{"formula": "CoOCl", "case": "nanosheet", "xc": "rSCAN", "ionization potential [eV]": 6.32}
{"formula": "BiSb3Te6", "case": "sheet, +1% biaxial strain in its plane", "xc": "RPBE+D3", "ionization potential [eV]": 4.88}
{"formula": "Bi3SbTe6", "case": "nanosheet, under an in-plane biaxial strain of +0.8%", "xc": "DFT-r2SCAN", "ionization potential [eV]": 5.50}
{"formula": "indium monoselenide", "case": "nanosheet", "xc": "DFT-PBEsol", "ionization potential [eV]": 5.96}
{"formula": "ordered W0.5Mo0.5Te2", "case": "nanosheet", "xc": "DFT (LDA)", "ionization potential [eV]": 5.02}
{"formula": "ordered Ge0.5Sn0.5Se2", "case": "nanosheet, under an in-plane biaxial strain of +0.8%", "xc": "DFT (LDA)", "ionization potential [eV]": 6.12}
{"formula": "TlGaSSe", "case": "nanosheet", "xc": "BLYP", "remark": "doubtful", "ionization potential [eV]": 5.36}
{"formula": "ordered Sn0.5Ge0.5Se", "case": "nanosheet", "xc": "DFT-PBEsol", "remark": "doubtful: the k-points may have missed a band edge, or a crossing of bands", "ionization potential [eV]": 4.21}
{"formula": "BeSiCSe", "case": "nanosheet, at the lattice parameters of BeSiCTe", "xc": "DFT-PBE", "remark": "doubtful", "ionization potential [eV]": 5.34}
{"formula": "ordered In0.5Ga0.5Se", "case": "nanosheet, under an in-plane biaxial strain of +0.75%", "xc": "PBE0@PBE", "remark": "doubtful", "ionization potential [eV]": 6.74}
{"formula": "SnGe5Te3Se3", "case": "nanosheet", "xc": "PBE+SOC", "remark": "doubtful", "ionization potential [eV]": 4.15}
{"formula": "germanium selenide", "case": "nanosheet, under an in-plane biaxial strain of +2.25%", "xc": "DFT-PBE", "ionization potential [eV]": 5.24}
{"formula": "GeGaSbTe4", "case": "nanosheet", "xc": "rSCAN", "remark": "doubtful", "ionization potential [eV]": 5.27}
{"formula": "WSSe", "case": "nanosheet", "xc": "HSEsol", "remark": "doubtful", "ionization potential [eV]": 6.25}
{"formula": "SnSeS", "case": "nanosheet, under an in-plane biaxial strain of +3%", "xc": "DFT (LDA)", "ionization potential [eV]": 6.55}
{"formula": "ZrSn3S8", "case": "sheet, -1.2% biaxial strain in its plane", "xc": "DFT-PBEsol", "ionization potential [eV]": 6.48}
{"formula": "GeSb2S4", "case": "nanosheet", "xc": "DFT-PBEsol", "remark": "doubtful", "ionization potential [eV]": 5.05}
{"formula": "ordered Sn0.5Ge0.5S2", "case": "nanosheet, +1% in-plane uniaxial strain perpendicular to the shortest lattice vector", "xc": "DFT-PBE", "ionization potential [eV]": 6.55}
{"formula": "HfPtS2Se2", "case": "sheet", "xc": "DFT-PBEsol", "remark": "doubtful", "ionization potential [eV]": 5.69}
{"formula": "molybdenum ditelluride", "case": "nanosheet", "xc": "PBE0@PBE", "ionization potential [eV]": 5.37}
{"formula": "ordered AlSe0.5S0.5", "case": "nanosheet, under an in-plane biaxial strain of -1.5%", "xc": "DFT-PBEsol", "remark": "doubtful", "ionization potential [eV]": 6.09}
{"formula": "Ge3BiSb5Te12", "case": "nanosheet", "xc": "DFT-PBEsol", "ionization potential [eV]": 4.91}
{"formula": "WSeTe", "case": "nanosheet, uniaxially strained by +1.5% along a shortest lattice vector", "xc": "HSE06@PBE", "remark": "doubtful", "ionization potential [eV]": 5.41}
{"formula": "ordered WS1.5Se0.5", "case": "nanosheet", "xc": "DFT-r2SCAN", "remark": "doubtful", "ionization potential [eV]": 5.51}
{"formula": "hafnium disulfide", "case": "nanosheet", "xc": "DFT-PBEsol", "ionization potential [eV]": 6.31}
{"formula": "SnPtS4", "case": "nanosheet", "xc": "DFT-PBE", "ionization potential [eV]": 6.06}
{"formula": "bismuth tellurochloride", "case": "nanosheet", "xc": "DFT-PBE", "ionization potential [eV]": 6.11}
{"formula": "MoSSe", "case": "nanosheet", "xc": "TPSS", "remark": "doubtful", "ionization potential [eV]": 5.33}
{"formula": "ordered GaTe0.25Se0.25S0.5", "case": "nanosheet", "xc": "DFT-PBE", "remark": "doubtful", "ionization potential [eV]": 5.38}
{"formula": "molybdenum disulfide", "case": "nanosheet, uniaxially strained by +0.75% along a shortest lattice vector", "xc": "DFT-HSE06", "ionization potential [eV]": 6.31}
{"formula": "ScGeBiS4", "case": "nanosheet", "xc": "DFT-HSE06", "remark": "doubtful", "ionization potential [eV]": 6.96}
{"formula": "In5GaTe6", "case": "nanosheet", "xc": "DFT-r2SCAN", "ionization potential [eV]": 5.64}